According to DFT (r2SCAN), WC-type NbN (space group P-6m2) (at 4.5 GPa) has a density of states within about 0.2 eV of the Fermi level of 0.086 states/eV per atom.
According to DFT (LDA), C54 titanium disilicide (space group No. 70) (+0.75% uniaxial strain parallel to [010]) has a density of states within about 0.2 eV of the Fermi level of 0.354 states/eV per atom, an energy relative to the unstrained cell of 0.734 meV/atom and a uniaxial stress, positive in tension of 2.387 GPa.
According to DFT (r2SCAN), Au3Pb (space group No. 221) has a density of states within about 0.2 eV of the Fermi level of 0.309 states/eV per atom and a mean Fermi velocity of 9.294 10⁵ m/s.
At the PBE+rVV10L level, HfTiWC2 (space group No. 160) shows a density of states within about 0.2 eV of the Fermi level of 0.321 states/eV per atom.
Measurements on Si (Fd-3m) find a shear modulus of 66.2 GPa and a Young's modulus of 169 GPa (along cantilever length). At the DFT-PBEsol level, silicon-II shows a density of states within about 0.2 eV of the Fermi level of 0.352 states/eV per atom, a mean Fermi velocity of 12.84 10⁵ m/s, a shear modulus (Hill average) of 54.40 GPa, a Young's modulus (Hill average) of 141.1 GPa, an elastic constant C11 of 170.4 GPa and an elastic constant C12 of 113.2 GPa.
At the DFT-PBE level, TiWN (space group P3m1) (on the lattice of TiWC) shows a density of states within about 0.2 eV of the Fermi level of 0.466 states/eV per atom and a mean Fermi velocity of 5.026 10⁵ m/s.
According to DFT-PBEsol, MgAgBi (space group F-43m) has a density of states within about 0.2 eV of the Fermi level of 0.214 states/eV per atom, a mean Fermi velocity of 8.387 10⁵ m/s, a shear modulus (Hill average) of 18.06 GPa, a Young's modulus (Hill average) of 49.20 GPa, an elastic constant C11 of 74.64 GPa and an elastic constant C12 of 51.97 GPa.
According to DFT-PBE, ZrTaB2 (space group No. 123) (in the ZrTaC2 lattice) has a density of states within about 0.2 eV of the Fermi level of 0.289 states/eV per atom and a mean Fermi velocity of 8.164 10⁵ m/s.
According to DFT-PBEsol, Al3Ag (space group No. 123) (in the Ru3Ag lattice) has a density of states within about 0.2 eV of the Fermi level of 0.278 states/eV per atom, a mean Fermi velocity of 11.03 10⁵ m/s, a shear modulus (Hill average) of 67.53 GPa, a Young's modulus (Hill average) of 178.8 GPa, an elastic constant C11 of 320.3 GPa and an elastic constant C12 of 95.25 GPa.
At the DFT-PBE level, D022 TiAl3 (space group I4/mmm) shows a density of states within about 0.2 eV of the Fermi level of 0.430 states/eV per atom and a mean Fermi velocity of 4.653 10⁵ m/s.
At the DFT-PBEsol level, L12 YPt3 (space group Pm-3m) (+2% biaxial strain in the (001) plane) shows a density of states within about 0.2 eV of the Fermi level of 0.705 states/eV per atom, a mean Fermi velocity of 3.973 10⁵ m/s, a Drude plasma energy (mean over directions) of 4.867 eV, a Drude plasma energy (in the basal plane) of 4.804 eV, a Drude plasma energy (along c) of 4.990 eV and a resistivity times mean free path, ρλ (mean over directions) of 10.45 10⁻¹⁶ Ω m².
According to DFT-PBEsol, AgCuAl2 (space group No. 25) has a density of states within about 0.2 eV of the Fermi level of 0.246 states/eV per atom, a mean Fermi velocity of 8.458 10⁵ m/s, a shear modulus (Hill average) of 40.58 GPa, a Young's modulus (Hill average) of 108.8 GPa, a Drude plasma energy (mean over directions) of 6.109 eV and a resistivity times mean free path, ρλ (mean over directions) of 13.47 10⁻¹⁶ Ω m².